{"formula": "am-SiO2 with a surface OH concentration of 4.1 per nm²", "case": "Cl atom (in a molecule with no bond to the surface; bonded to Hf) of intact adsorbed HfCp2Cl2, coverage 0.69 per nm²", "xc": "r2SCAN+rVV10", "remark": "one small patch, and a learned potential made the glass; the surface is metastable, as it has a lower form", "bond length Cl-Hf [Å]": 2.39, "height above the adsorbate-free surface's top heavy atom [Å]": 2.6}